Simulation summary

- α-alumina, defect pair of a Ti-on-Al substitution and a Si-on-Al substitution: HSE (remark: some electrons of Si_Al(-3) may be the host's own) binding energy of the complex (Si_Al[3−] + Ti_Al[−] → (Si_Al–Ti_Al)[4−], positive = bound) -0.25 eV
- 4H-SiC [P63mc], C on Si's site next to P on Si's site: r²SCAN binding energy of the complex (C_Si[0] + P_Si[+] → (C_Si–P_Si)[+], positive = bound) 0.00 eV
- cubic yttrium oxide, defect pair of a Zr-on-Y substitution and a Ge-on-Y substitution: HSE (remark: some electrons of Ge_Y(-3) may be the host's own) binding energy of the complex (Fermi energy at the conduction band edge, positive = bound) 0.26 eV
- rutile TiO2 [P42/mnm], F on O's site next to a vacancy of O: r²SCAN (remark: sensitive to the host's soft mode; F_O–v_O(+3) may not be converged) binding energy of the complex (F_O[+] + V_O[2+] → (F_O–V_O)[3+], positive = bound) -0.02 eV